When Ba<sub>2</sub>CaAu intermetallic (P4/mmm) is calculated with HSE06, the average DOS within approximately ±0.4 eV of the Fermi level is 0.864 states/eV per atom. We ran TASK on the (110) face of MnAuCuAl intermetallic (F-43m) (d<sub>slab</sub> = 8.6 Å) and found that its average DOS within approximately ±0.2 eV of the Fermi level is 0.305 states/eV per atom and its maximum atom-resolved spin moment is 4.385 Bohr magnetons. We ran PBEsol on neutral interstitial lanthanum in lanthanum palladium silicide (La<sub>2</sub>PdSi<sub>3</sub>) (P6/mmm) (24-atom cell, μ<sub>i</sub> = μ<sub>i</sub>(pure element)) and found that its energy of formation is 3.67 eV. We ran r2SCAN0 on Se substituting for F (site 3 of 3) in K3Ni2F7 (I4/mmm) (1 in 14) (remark: not the ground state) and found that its calculated E<sub>gap</sub> (HOMO-LUMO) is 2.434 eV, its cell spin magnetic moment is 9 Bohr magnetons and its maximum atom-resolved spin moment is 1.824 Bohr magnetons. We ran mBEEF on Th<sub>2</sub>NBiO (I-4m2) and found that its hole effective mass (harmonic mean over directions) is 0.265 m0. When the (110) face of MgYPdAg intermetallic (F-43m) (d<sub>slab</sub> = 16.8 Å) is calculated with r2SCAN, the calculated band gap is 0.00 eV. When a gold-for-platinum substitution (site 3 of 3) in NbV<sub>4</sub>Pt<sub>5</sub> intermetallic (P4/mmm) (Au doping level: 20%) is calculated with TM, the average DOS within approximately ±0.4 eV of the Fermi level is 0.893 states/eV per atom. When a neutral barium-site vacancy (9-fold site) in barium scandium oxide (Ba<sub>3</sub>Sc<sub>2</sub>O<sub>7</sub>) (I4/mmm) (supercell size: 60 atoms) is calculated with r2SCAN+SOC (remark: doubtful: a missing or small moment may come from starting with too little spin, or none), the average DOS within approximately ±0.4 eV of the Fermi level is 1.010 states/eV per atom. We ran r2SCAN on Bi substituting for Sb (site 6 of 8) in In3AlSb4 (Cm) (1 in 16) and found that its calculated widest band gap in the vicinity of the Fermi level is 0.331 eV and its calculated E<sub>gap</sub> (HOMO-LUMO) is 0.331 eV. When BaCa<sub>3</sub>Sr<sub>2</sub>Fe<sub>2</sub>O<sub>12</sub> (P-4) is calculated with MS-PBEl (remark: doubtful: it includes the strain energy of another functional's geometry), the energy of mixing ΔE<sub>mix</sub> (reference states: Ba<sub>2</sub>SrFeO<sub>6</sub> and Ca<sub>2</sub>SrFeO<sub>6</sub>, both in space group I4/m) is 16.92 meV/atom. We ran r2SCAN on a neutral nitrogen-site vacancy (site 3 of 8) in GaAl<sub>4</sub>B<sub>3</sub>N<sub>8</sub> (Cm) (32-atom cell, μ<sub>i</sub> = μ<sub>i</sub>(pure element)) and found that its energy of formation is 5.11 eV. When chromium palladium phosphide (CrPd<sub>5</sub>P) (P4/mmm) is calculated with WC, the average DOS within approximately ±0.4 eV of the Fermi level is 0.681 states/eV per atom, the spin polarization near the Fermi level is 70.72 % and the maximum atom-resolved spin moment is 3.395 Bohr magnetons. When Cd substituting for Al (12-fold site) in Mn2CoAl3 (P4/mmm) (1 in 12) is calculated with PBEsol+DMFT, the largest long-lived d-shell local moment in the paramagnetic state is 2.405 Bohr magnetons and the max. d-shell μ<sub>inst</sub> is 2.856 Bohr magnetons. We ran PBEsol on La<sub>4</sub>NiPt<sub>3</sub>Sn<sub>2</sub> intermetallic (Cm) and found that its formation energy is -0.94 eV per atom. We ran HSE06+D3(BJ) on a cobalt-for-gold substitution (6-fold site) in ordered AuBr<sub>0.5</sub>I<sub>0.5</sub> (Cmme) (1 in every 16 substituted) and found that its calculated widest band gap in the vicinity of the Fermi level is 2.049 eV, its calculated E<sub>gap</sub> (HOMO-LUMO) is 2.049 eV, its cell spin magnetic moment is 2 Bohr magnetons and its maximum atom-resolved spin moment is 1.997 Bohr magnetons. We ran PBEsol on LaY2AlO6 (R3) and found that its bulk elastic modulus is 150 GPa. When Ni<sub>4</sub>Pd<sub>2</sub>InSn intermetallic (Amm2) is calculated with OFR2 (remark: doubtful: it includes the strain energy of another functional's geometry), the formation energy is -0.21 eV per atom. When Ag<sub>2</sub>CdSnTeS<sub>2</sub>Se (Cm) is calculated with LDA, the formation energy is -0.28 eV per atom. When Te substituting for I (next to 1 Li and 2 Sc) in LiScI4 (C2/m) (1 in 24) is calculated with LDA, the calculated widest band gap in the vicinity of the Fermi level is 0.889 eV and the calculated E<sub>gap</sub> (HOMO-LUMO) is 0.260 eV. We ran r2SCAN on a neutral In-on-Cr antisite in CrPd6In (P4/mmm) (32-atom cell) and found that its average DOS within approximately ±0.4 eV of the Fermi level is 0.850 states/eV per atom, its spin polarization near the Fermi level is 9.27 %, its cell spin magnetic moment is 3.174 Bohr magnetons and its maximum atom-resolved spin moment is 3.508 Bohr magnetons. We ran r2SCAN+rVV10 on SrTl2S2 (R-3m) and found that its lattice constant a is 4.222 Å, its cell parameter along the c axis is 28.20 Å, its mass per unit volume is 6.416 g cm⁻³, its mean nearest-neighbor separation is 2.953 Å and its mean bond length at the Sr site for 6-fold coordination is 2.982 Å. We ran vdW-DF-cx on the (100) face of CaCu<sub>4</sub>Zn<sub>4</sub> intermetallic (I4/m) (d<sub>slab</sub> = 8.2 Å) (remark: doubtful: the cells may differ in a second way, such as a distortion that only some of them made, so their differences needn't come from the stated change) and found that its work function φ is 3.13 eV. When the (11-20) surface of MgScS2 (R-3m) (10.8 Å film) is calculated with r2SCAN, the calculated band gap is 0.00 eV. Measurements on AlAs (F-43m) find a = 5.66 Å (298 K) and a density of 3.73 g/cm³ (300 K). When aluminium arsenide (AlAs) is calculated with r2SCAN, the lattice constant a is 5.677 Å, the mass per unit volume is 3.700 g cm⁻³, the mean nearest-neighbor separation is 2.458 Å and the closest atom–atom distance is 2.458 Å. We ran r2SCAN+rVV10 on the (110) face of Ta<sub>4</sub>Nb<sub>5</sub>Rh intermetallic (P4/mmm) (d<sub>slab</sub> = 9.2 Å) and found that its average DOS within approximately ±0.2 eV of the Fermi level is 1.073 states/eV per atom. We ran r2SCAN on Pb<sub>7</sub>S<sub>5</sub>Se<sub>2</sub> (P-1) and found that its formation energy is -0.68 eV per atom. We ran HSE06 on RuRh<sub>4</sub>Pt<sub>7</sub> intermetallic (P-3m1) and found that its bulk elastic modulus is 287 GPa. When the (10-10) face of TiNi<sub>2</sub> intermetallic (P6<sub>3</sub>/mmc) (d<sub>slab</sub> = 4.1 Å) is calculated with PET-OMat-S (machine-learned potential), the specific surface energy is 2.14 J m-2. When Sn<sub>4</sub>SbAs<sub>3</sub>S<sub>2</sub>Te<sub>8</sub> (Cm) is calculated with rev-vdW-DF2, the mean bond length at the Sb site for 6-fold coordination is 3.077 Å and the mean bond length at the As site for 6-fold coordination is 2.967 Å. When neutral interstitial copper in LaCu<sub>2</sub>Ga<sub>3</sub> intermetallic (P6/mmm) (supercell size: 36 atoms) is calculated with r2SCAN, the max. displacement of host atoms is 0.451 Å. We ran r2SCAN+SOC on Sc<sub>2</sub>Al<sub>3</sub>SiGe (Cm) and found that its calculated band gap is 0.00 eV. We ran HSE06 on a neutral N interstitial in LaRh2PtB (P4/mmm) (30-atom cell, from the pure elements) (remark: doubtful: it includes the strain energy of another functional's geometry) and found that its energy of formation is 1.52 eV.